First-principles data

| Formula | Space group | System | Theory | Result | measured |
|---|---|---|---|---|---|
| BeAl2O4 | Pnma | - | r2SCAN meta-GGA | lattice thermal conductivity along the most conductive direction at 300 K (r2SCAN) 34.45 W/m-K | - |
| TaWS4 | P-6m2 | - | rev-vdW-DF2 | theoretical density 7.37 g/cm^3; E_hull (compound itself excluded from the hull) 16 meV per atom; total density of states (TDOS) at E_F 0.40 per eV per atom | - |
| tetragonal ZrO2 | - | - | r²SCAN+rVV10 | theoretical density 6.09 g/cm^3; E_hull (compound itself excluded from the hull) 20 meV per atom; E_coh per atom 7.65 eV/atom | density 6.1 g/cm³ (tetragonal); ZrO2 (P21/c): cohesive energy 7.59 eV per atom (atomization enthalpy at 298 K, from measured heats, thermochemical cycle) |
| tetragonal LiBa4CuO4(CO3)2 | I-42m, #121 | - | HSE06 hybrid DFT | calculated VBM–CBM gap 2.8 eV | - |
| orthorhombic Hf3BN2 | Cmcm, #63 | - | r²SCAN with the coupling to phonons | electronic specific heat coefficient γ calculated with r2SCAN 6.00 mJ/(mol K²) | - |
| tetragonal Zr3Te | I-4, #82 | - | r2SCAN meta-GGA | rms Fermi velocity 1.54 10⁵ m/s | - |
| orthorhombic Ge2S3 | Pnma, #62 | - | a model fitted to full electron-phonon transport (PBEsol, on bands fitted to HSE06's) | highest direction-averaged hole power factor (PF), modeled by a fit to full matrix elements 5.3 μW/(cm K²) | - |
| HgIn4Te3 | P2/c | (111) surface | r2SCAN meta-GGA | vacuum work function 4.3 eV | - |